baddeleyite-type hafnium oxide, W-Sr pair (WHf–SrHf), charge -1, spin 1/2, about C1 symmetry, nucleus: Hf with 7 O at 2.06 to 2.26 Å, 3.45 Å from the atom with the most spin
functional: DD-PBE0 on HSE06 geometries
N↑ − N↓ in the atom's Voronoi cell: 0.003 electrons

cubic MgO (magnesium oxide) [Fm-3m], Fe substituting for Mg (FeMg), charge -1, spin 3/2, about D2h symmetry, nucleus: Fe with 6 O at 2.22 to 2.23 Å, part of the defect and with the most spin
functional: r2SCAN on HSE06 geometries
N↑ − N↓ in the atom's Voronoi cell: 2.836 electrons

cubic C (carbon) [Fd-3m], substitutional Ru (RuC), charge -1, spin 1/2, about C3v symmetry, nucleus: C with 3 C at 1.49 to 1.51 Å and 1 Ru at 1.83 Å, 1.83 Å from the atom with the most spin, mean of 3 alike
functional: r2SCAN on HSE06 geometries
N↑ − N↓ in the atom's Voronoi cell: 0.027 electrons

4H-silicon carbide, vanadium substituting for Si complexed with B substituting for Si, 4H polytype, charge -1, spin 1/2, on the hexagonal site of Si and the quasi-cubic site of Si, about C1 symmetry, nucleus: V with 4 C at 1.95 to 2.02 Å, part of the defect and with the most spin
functional: HSE
N↑ − N↓ in the atom's Voronoi cell: 1.024 electrons
net s-electron spin within the atom's projector augmented-wave sphere: 0.009 electrons
d contribution to the site's PAW-sphere spin magnetisation: 0.996 electrons

beta-silicon nitride, Pd substituting for Si (PdSi), charge -3, spin 1/2, about C1 symmetry, nucleus: Si with 4 N at 1.65 to 1.77 Å, 3.22 Å from the atom with the most spin
functional: DD-PBE0 on HSE06 geometries
N↑ − N↓ in the atom's Voronoi cell: 0.006 electrons

monoclinic zirconia, Mn substituting for Zr (MnZr), charge +2, spin 1/2, about C1 symmetry, nucleus: Zr with 7 O at 2.03 to 2.33 Å, 3.94 Å from the atom with the most spin
functional: r2SCAN on HSE06 geometries
remark: the ground state is unsure; may be spin-contaminated
N↑ − N↓ in the atom's Voronoi cell: 0.023 electrons

bixbyite indium oxide, Ir substituting for In (IrIn), charge +3, spin 3/2, on the In site with 6 O at a mean 2.18 Å, about S6 symmetry, nucleus: In with 6 O at 2.09 to 2.38 Å, 3.4 Å from the atom with the most spin, mean of 6 alike
functional: PBEsol on HSE06 geometries
N↑ − N↓ in the atom's Voronoi cell: 0.013 electrons

diamond cubic silicon, Se-Bi pair (SeSi–BiSi), charge 0, spin 1/2, about C3v symmetry, nucleus: Si with 4 Si at 2.35 to 2.36 Å, 3.85 Å from the atom with the most spin, mean of 3 alike
functional: r2SCAN on HSE06 geometries
remark: probably depends on the cell's size
N↑ − N↓ in the atom's Voronoi cell: 0.011 electrons

corundum (alumina), H-Y pair (H<sub>i</sub>–Y<sub>Al</sub>), charge 0, spin 1/2, about C1 symmetry, nucleus: Y with 6 O at 2.06 to 2.29 Å, part of the defect, 2.78 Å from the atom with the most spin
functional: HSE
remark: this charge is never the stable one
N↑ − N↓ in the atom's Voronoi cell: -0.002 electrons
p-orbital spin population in the atom's PAW sphere: -0.002 electrons
d contribution to the site's PAW-sphere spin magnetisation: -0.003 electrons
f-orbital spin population in the atom's PAW sphere: -0.001 electrons

wurtzite GaN [P63mc], Au on Ga's site, charge +1, spin 3/2, about C3v symmetry, nucleus: Au with 4 N at 2.12 Å, part of the defect and with the most spin
functional: DD-PBE0 on HSE06 geometries
N↑ − N↓ in the atom's Voronoi cell: 0.802 electrons

HfZrO<sub>4</sub> (HZO) [Pc], Ga-F pair (GaHf–FO), polar orthorhombic phase, Hf and Zr in alternate (001) planes, charge -1, spin 1/2, on the O site with 2 Hf and 1 Zr at a mean 2.11 Å, about C1 symmetry, nucleus: Zr with 7 O at 2.01 to 2.30 Å, 3.45 Å from the atom with the most spin
functional: PBEsol on HSE06 geometries
remark: this charge is never the stable one
N↑ − N↓ in the atom's Voronoi cell: 0.013 electrons

cubic boron nitride, Si-O pair (SiB–ON), charge +1, spin 1/2, about Cs symmetry, nucleus: B with 4 N at 1.55 to 1.57 Å, 2.39 Å from the atom with the most spin, mean of 2 alike
functional: HSE
remark: this charge is never the stable one
N↑ − N↓ in the atom's Voronoi cell: 0.020 electrons
net s-electron spin within the atom's projector augmented-wave sphere: 0.003 electrons
p-orbital spin population in the atom's PAW sphere: 0.010 electrons